According to DFT (r2SCAN), the (101) surface of Ag15CuGa8B8O32 (C2) has a specific surface energy of 0.56 J m⁻². At the DFT (r2SCAN) level, monoclinic ScNb₁₁N₂₀ (Pm) shows a theoretical density of 5.39 g cm⁻³, an energy relative to the most stable decomposition products of 109 meV atom⁻¹, a cohesive energy Ec of 6.34 eV per atom and an electronic density of states at the Fermi level N(EF) of 0.44 per eV per atom.